First-principles data

AgPt$_9$Cr$_2$ (space group P4/mmm) | r2SCAN meta-GGA | states at the Fermi level per eV per atom of its element (Cr 3d): 1.32 | states at the Fermi level per eV per atom of its element (Pt 5d): 1.09 | states at the Fermi level per eV per atom of its element (Ag 4d): 0.16
CrMnSe$_4$ (space group P2/m) | r2SCAN+rVV10 | states at the Fermi level per eV per atom of its element (Mn 3d): 0.090 | states at the Fermi level per eV per atom of its element (Cr 3d): 0.33 | states at the Fermi level per eV per atom of its element (Se 4p): 0.37
La$_8$As$_3$Te$_4$S (space group R$\bar{3}$m) | r2SCAN+rVV10 | states at the Fermi level per eV per atom of its element (S 3p): 0.031
OsWV$_2$ (space group Fm$\bar{3}$m) | r2SCAN meta-GGA | states at the Fermi level per eV per atom of its element (V 3d): 0.34 | states at the Fermi level per eV per atom of its element (W 5d): 0.51 | states at the Fermi level per eV per atom of its element (Os 5d): 0.34
Al$_5$Ga$_6$Y (space group Cmmm) | r2SCAN meta-GGA | states at the Fermi level per eV per atom of its element (Y 4d): 0.60 | states at the Fermi level per eV per atom of its element (Ga 4s): 0.11 | states at the Fermi level per eV per atom of its element (Ga 4p): 0.27 | states at the Fermi level per eV per atom of its element (Al 3p): 0.22
NiYB$_4$ (space group I4/mmm) | r2SCAN meta-GGA | states at the Fermi level per eV per atom of its element (Y 4d): 0.42 | states at the Fermi level per eV per atom of its element (Ni 3d): 0.63 | states at the Fermi level per eV per atom of its element (B 2p): 0.14
Ta$_4$C$_2$AsP (space group P$\bar{6}$m2) | r2SCAN meta-GGA | states at the Fermi level per eV per atom of its element (Ta 5d): 0.46 | states at the Fermi level per eV per atom of its element (C 2p): 0.078 | states at the Fermi level per eV per atom of its element (As 4s): 0.014 | states at the Fermi level per eV per atom of its element (As 4p): 0.16 | states at the Fermi level per eV per atom of its element (P 3p): 0.12
Y2NiGe2 (space group C2/m) | r2SCAN meta-GGA | states at the Fermi level per eV per atom of its element (Y 4d): 0.65 | states at the Fermi level per eV per atom of its element (Ni 3d): 0.54 | states at the Fermi level per eV per atom of its element (Ge 4s): 0.015 | states at the Fermi level per eV per atom of its element (Ge 4p): 0.23
Pt$_2$Pd$_3$Ba$_8$ (space group C2/m) | r2SCAN meta-GGA | states at the Fermi level per eV per atom of its element (Ba 5d): 0.52 | states at the Fermi level per eV per atom of its element (Pd 4d): 0.030 | states at the Fermi level per eV per atom of its element (Pt 5d): 0.034
Y6C3OS2 (space group C2/m) | r2SCAN meta-GGA | states at the Fermi level per eV per atom of its element (Y 4d): 0.011 | states at the Fermi level per eV per atom of its element (C 2p): 0.028 | states at the Fermi level per eV per atom of its element (O 2p): 0.007 | states at the Fermi level per eV per atom of its element (S 3p): 0.004
Zn$_4$Au$_2$Pt (space group Cmmm) | r2SCAN meta-GGA | states at the Fermi level per eV per atom of its element (Pt 5d): 0.17 | states at the Fermi level per eV per atom of its element (Au 5d): 0.068 | states at the Fermi level per eV per atom of its element (Zn 3d): 0.006
ordered NaHg$_{0.5}$Cd$_{0.5}$F$_4$ (space group P$\bar{1}$) | r2SCAN meta-GGA | states at the Fermi level per eV per atom of its element (Hg 5d): 0.36 | states at the Fermi level per eV per atom of its element (Cd 4d): 0.22 | states at the Fermi level per eV per atom of its element (F 2p): 0.22